At the r2SCAN meta-GGA level, TiV2CrN4 in Imma (Imma order with 46% unlike pairs) (remark: doubtful: it includes the strain energy of another functional's geometry) shows an energy relative to the P2/m order of -0.795 meV/atom. At the HSEsol level, CaPb₂SrTe₄ in #65 (remark: doubtful: it includes the strain energy of another functional's geometry) shows an energy relative to the P2/m order of -24.65 meV/atom.